Q: What does DFT-r2SCAN give for WVC2 (space group Pmm2)?
A: The longest center-to-vertex distance in the W coordination polyhedron is 2.178 Å.

Task: estimate the DFT-PBEsol result for WRe (space group Cmmm, No. 65) (biaxially strained by +2% in the (100) plane).
Answer: longest center-to-vertex distance in the W coordination polyhedron 2.727 Å and ε⊥ (normal to the (100) plane) -2.251 %